DFT results

1. a single Ag adatom at an A step (with a square microfacet) of Hf(0001): RPBE (remark: the same calculation in r2SCAN+rVV10 missed its lab check on barriers; the program warned about an electronic state; the slab's magnetism may be an artefact) hopping barrier along the step's foot 0.244 eV
2. single Fe adatom at an A step (with a square microfacet) of Zn(0001): DFT-PBEsol (remark: the same calculation in r2SCAN+rVV10 missed its lab check on barriers; the adatom is metastable, as it's lower once it enters or rearranges the surface; it may sink or react before it hops) hopping barrier along the step's foot 0.035 eV